CdSiAsP in Cc, no. 9 (carriers: holes) was studied in HSE06 without spin-orbit coupling, at 300 K, where its hole density-of-states effective mass (HSE06, no SOC) equals 0.37 m_0.